DFT results

## hexagonal indium manganite (space group P63cm)
DFT-r2SCAN results
energy of formation: -1.97 eV per atom

## Ag8InAl6MoF32 (space group P-1)
r2SCANh results
remark: the magnetic order is undecided
largest atomic moment: 1.68 μB
magnetisation: 0.06 T

## ScMgGeAs (space group Cmcm)
DFT-r2SCAN results
shear modulus: 23.1 GPa
Young's modulus: 62.1 GPa

## Sr2Mn2O5 (space group Pbam)
DFT-r2SCAN results
bulk modulus: 123 GPa

## CoNi8 (space group I4/mmm)
DFT-r2SCAN results
computed band gap: 0.00 eV

## CsCrSe (space group P4/nmm)
r2SCAN+rVV10 results
computed least direct gap: 0.18 eV

## Rh2Mo3O12 (space group C2/c)
r2SCAN+U results
density: 4.00 g/cm³
energy above competing phases: 28 meV/atom

## Bi2CdZnO4BrCl (space group Pm)
r2SCAN+rVV10 results
computed least direct gap: 3.67 eV

## Li2Al2GeTe6(001) surface (space group C2), slab: large
the study of adsorption in HSE06 (starting from r2SCAN+rVV10's structures) results
adsorption energy of H by HSE06: -0.22 eV

## HfPtGa (space group P-62c)
DFT-r2SCAN results
density: 14.26 g/cm³
energy above competing phases: -121 meV/atom
cohesive energy: 6.00 eV/atom
states at Fermi level: 0.34 per eV per atom

## Li2Sc2W3TeO16 (space group P2), neutral V_O, at the O-rich extreme
DFT-r2SCAN results
defect formation energy: 1.58 eV

## Zn3Sn3As2P4 (space group I-42d)
r2SCAN+rVV10 results
bulk modulus: 72 GPa

## Co3Pt(001) surface (space group P21/m), slab: large
RPBE results
adsorption energy of O by RPBE: 0.98 eV

## Ni3Pt2Ag2 (space group R-3m)
r2SCAN+rVV10 results
remark: the magnetic order is undecided
net moment: 0.00 μB per atom

## CuNi2ScTe8 (space group P-3m1)
r2SCAN+rVV10 results
bulk modulus: 53 GPa

## Ba6Mo5O20(BO3) (space group P-1)
r2SCAN+U results
remark: the magnetic order is undecided
largest atomic moment: 0.35 μB
magnetisation: 0.02 T
lead of parallel spins over the best other order: 0.0 meV per magnetic atom

## Cu2PtAl(112) surface (space group I-4m2)
r2SCAN+rVV10 results
surface energy: 1.78 J/m²

## Al15Ti8IrO40 (space group P1)
DFT-HSE06 results
volume: 10.2 Å³ per atom

## Mo2SeS3 (space group P3m1)
DFT-HSE06 results
computed least direct gap: 1.68 eV

## Tl2Mg10Cd4InAlSe16(001) surface (space group Pm)
DFT-r2SCAN results
surface energy: 0.20 J/m²

## lithium orthovanadate (space group P-43m), neutral v_O
r2SCAN+rVV10 results
change of the net moment by a vacancy: 0.00 μB

## CrSi2-type niobium digermanide, H_i
DFT-r2SCAN results
binding energy of one added H atom: -0.83 eV
volume that one added H atom takes up: 3.5 Å³
change of the cell's net moment with one H atom added: 0.00 μB

## RhZnAl2 (space group P63mc)
DFT-r2SCAN results
density: 6.16 g/cm³
cohesive energy: 4.15 eV/atom
states at Fermi level: 0.219 per eV per atom

## Zr6CN2 (space group P-31m)
a learned potential, on a structure that the potential relaxed and DFT didn't results
volume by a learned potential, on a structure that it relaxed and DFT didn't: 16.36 Å³ per atom
formation energy by a learned potential, on a structure that it relaxed and DFT didn't: -1.117 eV per atom
energy above rivals by a learned potential, on a structure that it relaxed and DFT didn't: 38 meV per atom

## HfGe (space group Cmcm), (111) surface, slab: large
DFT-r2SCAN results
adsorption energy of H by r2SCAN: -0.15 eV

## La6TeI10 (space group P-1)
r2SCAN+rVV10 results
energy of formation: -1.64 eV per atom

## Co27Ag20Ge25Si (space group P-62m), (0001) surface, slab: large
learned potential, on a structure that it relaxed and DFT didn't results
adsorption energy of C by a learned potential, on a structure that it relaxed and DFT didn't: 3.96 eV
adsorption energy of CH3 by a learned potential, on a structure that it relaxed and DFT didn't: 0.66 eV
adsorption energy of C less that of CH3 by a learned potential, on a structure that it relaxed and DFT didn't: 3.30 eV

## MgZnSe4 (space group P21/c)
DFT-r2SCAN results
volume: 21.7 Å³ per atom

## CuZnAlTe3 (space group Cm)
r2SCAN+rVV10 results
volume: 27.4 Å³ per atom

## Co2NiPt3(201) surface (space group P21/m)
DFT-r2SCAN results
work function: 5.05 eV

## CsHgBr2Cl (space group P4/mmm)
r2SCAN+rVV10 results
volume: 32.6 Å³ per atom

## magnesium orthotellurate (space group Ia-3)
DFT-r2SCAN results
energy of formation: -2.31 eV per atom